With ωB97X-D3(BJ), we obtain for gaseous MgPhCl (name: chloro(phenyl)magnesium) a Mg Hirshfeld charge of 0.68 e, a Hirshfeld population charge on the phenyl ligand of -0.30 e and a Cl Hirshfeld charge of -0.38 e.
With ωB97X-D3(BJ), we obtain for gaseous MgCp(iPr)⁺ (doublet, cation of: (cyclopentadienyl)(isopropyl)magnesium) a Mg Hirshfeld charge of 0.63 e, a cyclopentadienyl Hirshfeld charge q(Cp) of -0.05 e, a net Hirshfeld charge on the isopropyl fragment of 0.42 e, a Hirshfeld spin density on Mg of 0.11, a Hirshfeld α − β electron population of the cyclopentadienyl ligand of 0.01 and a Hirshfeld spin population on the iPr ligand of 0.88.